Crystal & Space group & Case & Theory & Remark & ¹⁸⁹Os isotropic hyperfine coupling constant [MHz] \\
\hline
IGZO & P2/m, no. 10 & $\mathrm{Os_{Ga}}$, Ga and Zn ordered in rows, charge +3, spin 1, about Cs symmetry, nucleus: Os with 5 O at 1.76 to 2.06 Å, part of the defect and with the most spin & HSE06 & transition-metal guests' couplings missed their lab check; much of the isotropic part may be the PAW potential's error; the PAW potential made test molecules' isotropic parts too large; the orbital term is left out, and may be large; the isotropic part lacks core polarization; in a test radical the isotropic part was over 25% off the all-electron value & -304 \\